DFT results

* FeRhCoGa(110) [F-43m, No. 216], 8.2 Å film: DFT-PBEsol density of states within about 0.2 eV of the Fermi level 0.597 states/eV per atom, spin polarisation near the Fermi level -24.01 %, largest spin moment on one atom 3.018 μB